First-principles data

Compound & Case & Method & Remark & Fermi contact term of the ⁶⁹Ga nucleus [MHz] & ⁶⁹Ga hyperfine tensor principal component with the smallest absolute value [MHz] & Intermediate-magnitude ⁶⁹Ga A-tensor principal component [MHz] & Gallium-69 principal hyperfine parameter A of largest magnitude [MHz] \\
\hline
a-InGaZnO4 (cooling rate 270 K/ps) & Ga atom (neighbours O at 1.82, 1.84 and 1.88 Å; nearest metal Zn at 3.00 Å; 1.6 Å from the defect) with the most spin in its sphere at an O vacancy (charge +1; the missing O was bonded to 1 Ga and 2 Zn; nearest metals Ga at 1.6 Å, Zn at 2.0 Å, Zn at 2.4 Å, Ga at 2.7 Å and Ga at 2.7 Å) & r²SCAN & not checked against measurements; a learned potential made the glass; this method's Ga and In couplings were 30 to 70% too small in two measured radicals; the isotropic part lacks core polarization; this form is never the stable one in HSE06 & 1960 & 1893 & 1894 & 2094 \\